Calculated properties

r²SCAN+D3(BJ)-ATM run on Al2O9Sr3Ti (space group No. 164), Al-site Sn (SnAl), site fraction 1/6 finished: mean density of states in a window of roughly ±0.4 eV centred on EF = 0.496 states/eV per atom
PBEsol run on Al3Pt5 (space group No. 55), Pt-site Ni (NiPt) (next to 5 Al and 7 Pt), site fraction 1/20 finished: mean density of states in a window of roughly ±0.4 eV centred on EF = 0.302 states/eV per atom
PBEsol run on C8Nb3Si5 (space group No. 156) finished: mean density of states in a window of roughly ±0.4 eV centred on EF = 0.353 states/eV per atom
WC run on AgCo (space group No. 164) finished: mean density of states in a window of roughly ±0.4 eV centred on EF = 0.705 states/eV per atom, spin polarization P close to the Fermi level = -55.41 %, largest atomic spin magnetic moment = 1.775 Bohr magnetons
HSE06 run on Ir3Y5 (space group No. 193), Y-site Hf (HfY) (14-fold site), site fraction 1/20 finished: mean density of states in a window of roughly ±0.4 eV centred on EF = 0.598 states/eV per atom
r²SCAN+rVV10 run on As2HfMn (space group No. 164), neutral vacancy on the Hf sublattice (VHf), supercell size: 32 atoms finished: mean density of states in a window of roughly ±0.4 eV centred on EF = 0.291 states/eV per atom, spin polarization P close to the Fermi level = 21.41 %, net spin magnetic moment per cell = 32.38 Bohr magnetons, largest atomic spin magnetic moment = 4.161 Bohr magnetons
r²SCAN-L run on Ir5PtW2 (space group No. 38), neutral vacancy on the W sublattice (VW) (site 1 of 2), supercell size: 32 atoms finished: mean density of states in a window of roughly ±0.4 eV centred on EF = 0.594 states/eV per atom
r²SCAN+SOC run on MgPt5Ga (space group P4/mmm) finished: mean density of states in a window of roughly ±0.4 eV centred on EF = 0.731 states/eV per atom
LDA (VWN) run on L12 Rh3Ta (space group No. 221) finished: mean density of states in a window of roughly ±0.4 eV centred on EF = 0.639 states/eV per atom
rev-vdW-DF2 run on AuCo2Si4 (space group No. 166) finished: mean density of states in a window of roughly ±0.4 eV centred on EF = 0.399 states/eV per atom
r2SCAN run on orthorhombic CuO2Sr finished: mean density of states in a window of roughly ±0.4 eV centred on EF = 0.177 states/eV per atom
r2SCAN run on LaRhSn2 (space group No. 166) finished: mean density of states in a window of roughly ±0.4 eV centred on EF = 0.499 states/eV per atom
r²SCAN+D3(BJ) run on C4Ge7Si3 (space group No. 8), neutral antisite Ge on the Si sublattice (GeSi) (next to 3 Ge and 1 Si), supercell size: 42 atoms finished: mean density of states in a window of roughly ±0.4 eV centred on EF = 0.143 states/eV per atom
rev-vdW-DF2 run on As4AuBa2Cu3 (space group No. 21) finished: mean density of states in a window of roughly ±0.4 eV centred on EF = 0.367 states/eV per atom
LDA run on Au3Sn4U3 (space group No. 220) (remark: not the ground state) finished: mean density of states in a window of roughly ±0.4 eV centred on EF = 2.274 states/eV per atom, spin polarization P close to the Fermi level = 77.47 %, largest atomic spin magnetic moment = 1.644 Bohr magnetons
optB88-vdW run on Co2FeNi (space group No. 160), Ni-site Ga (GaNi), 25% Ga substitution finished: mean density of states in a window of roughly ±0.4 eV centred on EF = 1.121 states/eV per atom, spin polarization P close to the Fermi level = -37.92 %, net spin magnetic moment per cell = 22.82 Bohr magnetons, largest atomic spin magnetic moment = 2.254 Bohr magnetons